Calculated properties

compound  space group  system  functional  remark  specific surface energy [J m⁻²]  lab value
zinc-blende GaP  -  (110) surface, thickness t = 15.6 Å  revPBE  doubtful: it includes the strain energy of another functional's geometry  0.64  surface energy 0.94 J/m² ((110) face, fracture energy, fracture experiments)
SrBi3  Pm-3m  (111) surface, 8.6 Å film  SevenNet-0 (machine-learned potential)  -  0.23  -
Ga2AlP2As  Imm2  (010) surface, 3.9 Å film  PBE  doubtful: it includes the strain energy of another functional's geometry  0.58  -
RuIrO4  P-421m  (100) surface, 8.9 Å film  LDA  -  2.58  -
PbSn4Se5  I4/mmm  (100) surface, thickness t = 8.6 Å  PBE  -  0.19  -
Zr3TiN2  Amm2  (010) surface, 11.5 Å film  PBE  -  2.15  -
SnBi  I-4m2  (100) surface, thickness t = 15.5 Å  PBEsol  -  0.35  -
Zn5S4Se  Cm  (010) surface, 7.7 Å film  PET-OMAD-S (machine-learned potential)  -  0.47  -
Ru2Rh  C2/c  (001) surface, 8.5 Å film  PBEsol  doubtful: it includes the strain energy of another functional's geometry  2.84  -
Cd2ZnTe3  Imm2  (100) surface, thickness t = 8.9 Å  r2SCAN  -  0.27  -
α-CsCl  Pm-3m  (110) surface, 11.5 Å film  PET-OMAD-S (machine-learned potential)  -  0.16  -
rock-salt TiN  Fm-3m  (001) surface, thickness t = 6.4 Å  PBEsol  doubtful: it includes the strain energy of another functional's geometry  1.55  -
ordered Mg0.5Zn0.5O  P3m1  (11-20) surface, thickness t = 6.5 Å  PBEsol  -  1.24  -
LuNi2B2C  I4/mmm  (100) surface, thickness t = 3.4 Å  PET-MAD-S 1.6 (machine-learned potential)  -  2.35  -
CoCuAl3  P3m1  (11-20) surface, thickness t = 6.1 Å  PBEsol  -  1.79  -
orthorhombic NiGe  -  (100) surface, thickness t = 10.8 Å  r2SCAN  doubtful: it includes the strain energy of another functional's geometry  1.98  -